DFT results

Calculations on InAl2P3 [Cmc21] with r2SCAN+rVV10 yield a density of 3.31 g/cm³, an energy above competing phases of 3 meV/atom and a cohesive energy of 4.07 eV/atom.
Calculations on Ba6Sc2Te3O18 [Immm] (ion: Cu, by: interstitial, directions: 1) with r2SCAN (on a learned potential's structures, which DFT didn't relax again where its forces were small, with any size correction from that potential's own relaxations) yield a migration barrier for interstitial Cu along the easiest path of 3.11 eV.
With r²SCAN, we obtain for LaYRu4Si4 [P4/mmm] a volume of 17 Å³/atom.
Calculations on a neutral O vacancy in SrCa3Zr4O12 [R3] with r²SCAN yield a change of the net moment by a vacancy of 0.00 μB.
Calculations on PbTiTeO6 [P312] with r²SCAN yield a net magnetic moment of 0.0 μB/atom.
With r²SCAN, we obtain for LiAl5O2N4 [P2/m] a bulk modulus of 160 GPa.
Calculations on CsAg [P213] with r²SCAN yield a calculated least direct gap of 1.34 eV.
With r²SCAN, we obtain for the (221) LaPd3Se4 surface [Pm-3n] a surface energy of 0.7 J/m2.
With r2SCAN+rVV10, we obtain for the (11-20) Ba3Th2Ge3 surface [P63/mcm] a work function of 2.9 eV.
With TASK, we obtain for KBaScWO6 [F-43m] a calculated excess of the least direct gap over the band gap in TASK of 0.03 eV.
With r²SCAN, we obtain for Bi4Rh6O19 [P1] a density of 7.98 g/cm³, an energy above competing phases of 106 meV/atom, a cohesive energy of 4.26 eV/atom and a states at Fermi level of 0.35 per eV per atom.
Calculations on the (110) AgCd2BS4 surface [I-42m] with r²SCAN yield a surface energy of 0.4 J/m2.
With r²SCAN, we obtain for Li4CaGd2Al2N6 [C2/m] (remark: the magnetic order is undecided) a largest atomic moment of 6.89 μB, a magnetisation of 0.00 T and a lead of parallel spins over the best other order of -0.4 meV per magnetic atom.
Calculations on the (11-1) surface of OsSbSe [P21/c] with r2SCAN+rVV10 yield a surface energy of 1.5 J/m2.
Calculations on the (111) HgPb3 surface [Pm-3m] with r²SCAN yield a work function of 3.9 eV.
With r²SCAN, we obtain for a neutral Rh vacancy in Ca2Mg9Rh4 [I4/mmm] a change of the net moment by a vacancy of 0.00 μB.